Calculated properties

| Formula | Symmetry | Case | Theory | Remark | Result |
|---|---|---|---|---|---|
| MnCoAl12 | Amm2, orthorhombic | neutral Al monovacancy (next to 10 Al and 1 Co), periodic cell with 28 atoms | DFT-r2SCAN | - | average DOS within approximately ±0.4 eV of the Fermi level 0.291 states/eV per atom |
| Ti8MoSi3C3 | Cmcm, orthorhombic | two solute atoms far from each other | TPSS | - | average DOS within approximately ±0.4 eV of the Fermi level 0.562 states/eV per atom |
| CsCl-type RuSi | Pm-3m | - | optB88-vdW | - | average DOS within approximately ±0.4 eV of the Fermi level 0.159 states/eV per atom |
| Ru3IrNiAl5 | P4mm, tetragonal | Pt substitutional on Ni, 1/4 substitution | r²SCAN+rVV10 | - | average DOS within approximately ±0.4 eV of the Fermi level 0.457 states/eV per atom |
| Nb3WMn8 | P3m1, trigonal | Fe substitutional on Mn (site 2 of 4), 1/24 substitution | DFT-r2SCAN | doubtful | average DOS within approximately ±0.4 eV of the Fermi level 0.956 states/eV per atom; spin polarisation near the Fermi level 1.34 %; net spin magnetization integrated over the cell 28.9 Bohr magnetons; largest atomic spin magnetic moment 2.781 Bohr magnetons |
| Ti2Nb3CN4 | P-6m2, hexagonal | neutral Ti monovacancy, periodic cell with 40 atoms | DFT-r2SCAN | - | average DOS within approximately ±0.4 eV of the Fermi level 0.326 states/eV per atom |
| RuIn2 | P4/mmm, tetragonal | - | HISS | - | average DOS within approximately ±0.4 eV of the Fermi level 0.334 states/eV per atom |
| ZnOsF6 | R-3, rhombohedral | - | DFT-r2SCAN | doubtful: the run may have ended in a false, metastable or unconverged electronic or spin state | average DOS within approximately ±0.4 eV of the Fermi level 0.368 states/eV per atom; spin polarisation near the Fermi level -100 %; largest atomic spin magnetic moment 1.203 Bohr magnetons |